DD-r2SCAN run on ZB gallium(III) arsenide, V_Ga–Zn_Ga center, N↑ − N↓ equivalent to 2 μB at q = 0 and 1 μB at q = -1 (remark: the same atoms are lower as another defect; it has rearranged away from the named sites; one vibration describes it poorly; such values missed their lab check) finished: ħω_eff, charge state q = 0, along the 0/-1 configuration coordinate = 13 meV, Huang–Rhys factor S for relaxation in charge state -1 from the geometry of charge state 0 = 45, ħω_eff, charge state q = -1, along the 0/-1 configuration coordinate = 15 meV, 0 K emission peak width (FWHM) for capture of a CBM electron by the 0 charge state = 0.07 eV
HSE06 on r2SCAN+rVV10 geometries run on sphalerite-type AlN with Ca and Sn occupying 8.33% and 8.33% of the cation sublattice, respectively, relaxed lattice parameters and positions (zero stress), one Al40Ca4Sn4N48 SQS, no configurational averaging (remark: this method missed its lab check) finished: calculated energy band gap (counting any defect levels) = 3.1 eV
PBEsol on HSE06 geometries run on sinoite (disilicon dinitride oxide), O_N–B_Si center, charge state -1, total spin 1/2, approximate point group C1 (remark: this charge is never the stable one) finished: spin population summed over all B atoms = 0.46 electrons, spin population summed over all N atoms = 0.19 electrons, spin population summed over all O atoms = 0.15 electrons, spin population summed over all Si atoms = 0.21 electrons
rev-vdW-DF2 on r2SCAN+rVV10 geometries run on organosilicate glass (SiCOH) with one methyl group to each Si (modelled as Si22C22O33H66), reaction Si-CH3 + H2S → Si-SH + CH4 of one molecule with one Si-CH3 bond, at one 1.85 Å bond picked for a low transition state, with the attacked Si bonded to 2 O and 2 C, and the leaving C to 3 H and 1 Si at angles of 111°, 111° and 113° to the bond (remark: barely checked against measurements; the glass is a bond-switching model; probably about 0.2 eV too low, to judge by coupled cluster on molecules) finished: energy of the transition state with respect to the separated reactants (free molecule and glass) = 1.78 eV, activation barrier ΔE‡ referenced to the molecule's most stable precursor state at the bond = 2.12 eV
HSE06-D3(BJ)//r2SCAN+rVV10 run on α-cristobalite SiO2(101) with 4.9 OCH3 per nm², etch step (*O)3Si(OCH3) + HF(g) + H2O(g) → (*O)2SiF(OCH3) + *OH + H2O(g) (HF breaking the Si-O back bond, with H2O as the proton's relay), 1.63 nm² cell (remark: the product has a lower form) finished: calculated electronic band gap of the thin slab model at the end of the step, including surface states, with any evolved gas removed = 6.86 eV, E_HOMO − E_vac of the slab (after the step, any gaseous product desorbed) = -7.50 eV, lowest unoccupied energy level of the slab relative to vacuum after the reaction step and removal of any gaseous product = -0.64 eV
r²SCAN run on N on Si's site with added H near the interface of SiO2 on Si0.75Ge0.25(001) strained to Si, 3.8 Å from interface 1 on the Si0.75Ge0.25 side (remark: one site in one model; one charge is only metastable; the passivant doesn't stay bonded at the defect; the same calculation in HSE06 missed its lab check) finished: E(0/-1) − E_V, with E_V of Si0.75Ge0.25 = 0.82 eV
LAK on r2SCAN geometries run on non-crystalline In-Ga oxide of metal composition In:Ga = 2:1, O atom (bonded to 1 In and 2 Ga; 2.94 Å from the defect) at interstitial H (charge +1; as a hydroxyl; nearest metals In at 2.5 Å, Ga at 2.6 Å, In at 2.6 Å, Ga at 2.8 Å and In at 2.8 Å) (remark: such values missed their lab check; a learned potential made the glass) finished: NQCC C_Q for ¹⁷O = 6.06 MHz
RPBE + defect scattering theory run on TiSi2 (titanium disilicide) (No. 70), V_Si–C_i center, a < b < c (remark: not checked against measurements) finished: isotropic average of the dilute-limit defect resistivity per at.% = 23.3 μΩ cm per at.%